cubic BAs (F-43m), Ti on B's site, neutral, 1 unpaired electron, Ti relaxed off the site, like an interstitial beside a vacancy
functional: HSE06
remark: its small supercell probably lowers the symmetry; rough, as its electronic state depends on the k-points
minimum principal value of the onsite force-constant tensor Φ_ii of the titanium atom: 16.1 eV/Å²
Ti self-force constant in the principal direction of intermediate stiffness: 20.1 eV/Å²
largest eigenvalue of the on-site force-constant matrix of Ti: 22.8 eV/Å²

wurtzite AlN (P63mc), Ti on Al's site, neutral, 1 unpaired electron
functional: r2SCAN
minimum principal value of the onsite force-constant tensor Φ_ii of the titanium atom: 13.3 eV/Å²
Ti self-force constant in the principal direction of intermediate stiffness: 14.0 eV/Å²
largest eigenvalue of the on-site force-constant matrix of Ti: 26.8 eV/Å²

AlAs, substitutional titanium on the aluminum site (Ti_Al), in the q = +1 charge state
functional: r2SCAN
on-site IFC of Ti (isotropic): 12.5 eV/Å²

C (Fd-3m), Ti on C's site, neutral
functional: HSE06
remark: from a small supercell, whose images affect the defect strongly
minimum principal value of the onsite force-constant tensor Φ_ii of the titanium atom: 20.3 eV/Å²
Ti self-force constant in the principal direction of intermediate stiffness: 60.5 eV/Å²
largest eigenvalue of the on-site force-constant matrix of Ti: 60.5 eV/Å²